cesium silver gold oxide Cs2AgAuO2 (Amm2), 2/2 superlattice by r²SCAN+D3(BJ) => energy of formation -0.9 eV per atom
2H-AuAlO2 by GGA-PBE => energy of formation -1.9 eV per atom
NbWAl10 intermetallic (P312), 1/1 superlattice by LAK => energy of formation -0.2 eV per atom
zirconium tantalum titanium silicide Zr2TaTiSi4 (Pm), 1/1 superlattice by GGA-PBE => energy of formation -0.8 eV per atom
InBAl2Sb2AsP (Pm), 2 + 2 superlattice by GGA-PBEsol => energy of formation 0.0 eV per atom
ordered Ba0.5Ca0.5NbO3 (Amm2) by LAK (remark: doubtful: it includes the strain energy of another functional's geometry) => energy of formation -3.1 eV per atom
MnFeCo2Ni2 intermetallic (P4mm), 1/1 superlattice by r²SCAN+rVV10 (remark: doubtful: it includes the strain energy of another functional's geometry) => energy of formation 0.1 eV per atom
YNiC2 (Amm2) by DFT-LDA (remark: doubtful: it includes the strain energy of another functional's geometry) => energy of formation -0.4 eV per atom
ordered Cd0.25Hg0.25Zn0.5Se (P3m1), 2/2 superlattice by PET-OMat-S (machine-learned potential) => energy of formation -0.5 eV per atom
ordered WSSe0.75Te0.25 (Pm) by PET-OMAD-S+D3(BJ) (machine-learned potential) => energy of formation -0.7 eV per atom
TiSiC2 (P63mc) by MS2 (remark: doubtful: it includes the strain energy of another functional's geometry) => energy of formation -0.1 eV per atom
ordered SnS0.5Se0.5 (R-3m) by GGA-PBEsol => energy of formation -0.5 eV per atom